r2SCAN on HSE06 geometries gives vanadium (V, which isn't a vacancy) on Si's site next to interstitial C in 4H-SiC (space group P63mc) (4H polytype, charge +1, spin 1, on the quasi-cubic site of Si, about C3v symmetry, nucleus: V with 5 C at 1.75 to 2.24 Å and 3 Si at 2.58 Å, part of the defect and with the most spin) (remark: transition-metal guests' couplings missed their lab check; the ground state is unsure; the orbital term is left out, and may be large) a ⁵¹V anisotropic hyperfine coupling constant b (A<sub>∥</sub> = A<sub>iso</sub> + 2b) of 4.31 MHz.